Calculated properties

Calculations on the band of the O-H stretch of OH bonded to Ga and In (one mode per cell) at the reacting site before the step O-SiH2(NEt2)* + H2O → O-SiH2(OH)* + HNEt2 (earlier: SiH2(NEt2)2 binds at O-H and loses NEt2 as HNEt2) on a-InGaZnO4 (6.9 OH/nm²) (1.2 nm² cell) with rev-vdW-DF2 (remark: not checked against measurements; one small patch, and a learned potential made the glass) yield an infrared intensity (per cell, field normal to the surface) of 13 km/mol. Calculations on the band of the Si-O stretch of OH bonded to Si (3 modes per cell) at the reacting site before the step O-H* + O-Hf(OH)3* → (O)2Hf(OH)2* + H2O (earlier: HfCl4 binds at O-H and loses Cl as HCl, then H2O replaces the grafted group's Cl with OH, releasing HCl (three times)) on amorphous SiO2 with 4.1 OH per nm² (1.5 nm² cell) with GGA-PBEsol (remark: not checked against measurements; one small patch, and a learned potential made the glass) yield an infrared intensity (per cell, field normal to the surface) of 62 km/mol. Calculations on the band of the bend of GeH bonded to three Ge (6 modes per cell) at the reacting site after the step H2S(g) → SH* + H* (at two bonded surface atoms (bare Ge and bare Ge)) on otherwise hydrogen-terminated Ge(110) surface (1.4 nm² cell) with r²SCAN+rVV10 (remark: not checked against measurements; the product may have lower forms) yield an infrared intensity (per cell, field normal to the surface) of 3.4 km/mol. Calculations on the band of the bend of SiH bonded to three Si (8 modes per cell) beside the reacting site before the step SiCl4(g) → SiCl3* + Cl* (at two bonded surface atoms (bare Si and bare Si)) on otherwise hydrogen-terminated Si(110) surface (1.3 nm² cell) with r²SCAN+rVV10 (remark: not checked against measurements) yield an infrared intensity (per cell, field normal to the surface) of 4.8 km/mol.